Computed values

With RPBE at r2SCAN's lattice, we obtain for a defect pair of substitutional C and the Cr interstitial in diamond cubic Si in No. 227 (charge 0, Cs symmetry, local vibrational mode: the highest of 2 found about its light atoms) (remark: further local modes may be missing) a harmonic vibrational frequency (64-site supercell, single k-point) of 707 1/cm. Calculations on the band of the antisymmetric Mo-Cl stretch of Cl bonded to Mo (the higher in wavenumber of 2 such; one mode per cell) at the reacting site before the step O-MoCl4* + NH3 → O-MoCl3(NH2)* + HCl (earlier: MoCl5 binds at O-H and loses Cl as HCl) on α-cristobalite SiO2(101) with 4.9 single silanols per nm² (1.6 nm² cell) with rev-vdW-DF2 (remark: such values missed their lab check in r2SCAN+rVV10) yield a harm. freq. of 423 1/cm. With PBEsol, we obtain for the band of the bend of NH bonded to two Si (the lower in wavenumber of 2 such; one mode per cell) at the reacting site before the step N-H* + SiMe3Cl → N-SiMe2Cl* + CH4 on β-Si3N4(0001) with 6.0 NH2 and 6.0 NH per nm² (1.5 nm² cell) (remark: such values missed their lab check in r2SCAN+rVV10; less sure, as it couples to atoms that were held) a harm. freq. of 837 1/cm.